Computed values

According to LAK on r²SCAN geometries, an O atom (bonded to 2 In, 1 Ga and 1 Zn; 3.90 Å from the defect) at an O vacancy (charge +2; the missing O was bonded to 2 In and 1 Ga; nearest metals Ga at 2.1 Å, In at 2.4 Å, In at 2.8 Å, Ga at 3.5 Å and In at 3.8 Å) in amorphous InGaZnO<sub>4</sub> quenched at 270 K/ps (remark: such values missed their lab check; a learned potential made the glass; includes a lasting rearrangement of the glass) has a ¹⁷O NMR quadrupolar coupling parameter C_Q of -3.74 MHz.